First-principles data

[B2GP-PLYP-D3(BJ)//ωB97X-D3(BJ)] the gas-phase dissociative ionization e⁻ + Nb(NtBu)H → Nb(NtBu)⁺ + H + 2 e⁻ (remark: not checked against measurements): thermochemical threshold E_th(0 K) = 9.20 eV
[transition-state theory on r2SCAN+rVV10] BPSG with an atomic ratio B:P:Si = 3:2:14 (modeled as Si28B6P4O75), one Cl2 molecule, at the bottleneck in one glass model, encircled by 6 Si, 1 B, 1 P and 8 O atoms, centred 1.83 Å from the closest atom of the undistorted host, tightest contact 2.69 Å from guest Cl to host O (remark: not checked against measurements; the glass is a bond-switching model; may hold only below about 10^5 Pa; a lower path may be missing; uncertain by an order of magnitude or more; a real film may be far more permeable): log₁₀ gas permeability in mol·m/(m²·s·Pa), that cell, dilute limit, 25 °C = -40.9
[HSE06 ΔSCF on r2SCAN+rVV10 geometries] OH-terminated α-cristobalite SiO2(101) bearing 4.9 single Si–OH groups per square nanometer, Cl atom (in Cl3HOW; bonded to W; accepting an H bond from O) of the adsorbed product of the step O-WCl4* + H2O → O-WCl3(OH)* + HCl (earlier: WCl5 binds at O-H and loses Cl as HCl), at a coverage of 0.61/nm² (remark: its lab check passed, but had no case like this; the product may have lower forms): chlorine 2p3/2 ionisation energy referred to the adsorbate-free surface's vacuum level after calibration against a single measured line = 204.41 eV
[r2SCAN-D4//ωB97X-D3(BJ)] gas-phase dissociative ionization e⁻ + AuMe2(PMe3) → AuMe2⁺ + PMe3 + 2 e⁻ (remark: not checked against measurements): thermochemical threshold E_th(0 K) = 8.62 eV